Computed values

| compound | space group | system | functional | remark | result |
|---|---|---|---|---|---|
| LiPd7 | Fm-3m | Ga substituting for Li, 1 in 4 | r2SCAN+rVV10 | doubtful: it includes the strain energy of another functional's geometry | substitution energy E_sub -0.61 eV |
| Cd3SSeTe | Cm | (010) slab, 4.3 Å film | DFT-PBEsol | - | average nearest-neighbor distance 2.528 Å; vertical distance between the film's topmost and bottommost nuclei 3.197 Å; shortest interatomic distance 2.452 Å |
| cuprostibite (Cu2Sb) | - | Ge_{Sb} center, 1 in 8 | AM05 | - | density of states within about 0.4 eV of the Fermi energy 0.301 states/eV per atom |
| intermetallic LiAl3 | - | (111)-oriented film, about 12 Å thick, with Mg for the outermost Al | PBE+D3 | - | computed bandgap 0.00 eV |